Simulation summary

With optB88-vdW, we obtain for P on the Te site (site 1 of 2) in trigonal ordered HfSe1.5Te0.5 (space group P3m1) (substituted fraction x = 1/8) a density of states within about 0.4 eV of the Fermi energy of 0.162 states/eV per atom.